Simulation summary

Task: estimate the HSEsol result for the (11-20) facet of Zn5Se3Te2 (R3m, rhombohedral) (slab thickness = 8.2 Å).
Answer: ionization energy 6.03 eV

Task: estimate the WC result for the (100) facet of Na4LiI5 (Immm, orthorhombic) (slab thickness = 8.9 Å).
Answer: ionization energy 5.60 eV

Q: What does HISS give for the (010) facet of BeZnTe2 (Cm, monoclinic) (slab thickness = 8.2 Å)?
A: The ionization energy is 6.05 eV.

Task: estimate the HSE12 result for a sheet of GeP (R3m, rhombohedral) (number of layers: 2).
Answer: ionization energy 5.76 eV

Task: estimate the PBEsol result for the (001) facet of InSb (P4_2/mnm, tetragonal) (slab thickness = 11.6 Å).
Answer: ionization energy 4.55 eV
In the lab, InSb (F-43m) shows an ionisation energy of 4.77 eV.

Task: estimate the r2SCAN result for a sheet of Hf2TiS5Se.
Answer: ionization energy 6.32 eV

Q: What does HSE06 give for the (010) surface of Pb4S3Se (P21/m) (10.5 Å film)?
A: The ionization energy is 4.88 eV.

Task: estimate the r2SCAN+SOC result for the (10-11) surface of CaZn2Bi2 (P-3m1) (10.4 Å film).
Answer: ionization energy 3.57 eV

Task: estimate the PBEsol result for the neutral Te vacancy (V_Te) (next to 3 Hf) in a sheet of Hf2PtSe4Te2 (supercell size: 27 atoms) (remark: doubtful).
Answer: ionization energy 5.02 eV

Q: What does TASK give for the (010) facet of KCl2 (C2/m, monoclinic) (slab thickness = 10.8 Å)?
A: The ionization energy is 5.85 eV.

Task: estimate the PBEsol result for the (11-20) facet of YAgS2 (P3m1, trigonal) (slab thickness = 8.0 Å).
Answer: ionization energy 5.20 eV

Q: What does r2SCAN give for the (001) surface of Cs3H2F (Immm) (6.5 Å film)?
A: The ionization energy is 3.05 eV.

Task: estimate the PBEsol result for the (001) facet of KCuS (Pnma, orthorhombic) (slab thickness = 9.3 Å).
Answer: ionization energy 3.64 eV

Task: estimate the WC result for the (100) facet of In2S3 (P2_1/m, monoclinic) (slab thickness = 12.4 Å).
Answer: ionization energy 6.75 eV

Task: estimate the HISS result for the (010) facet of MnGa2O4 (C2/m, monoclinic) (slab thickness = 7.5 Å) (remark: not the ground state).
Answer: ionization energy 6.30 eV

Task: estimate the r2SCAN result for the (110) facet of NaBH3 (P-1, triclinic) (slab thickness = 11.2 Å).
Answer: ionization energy 5.28 eV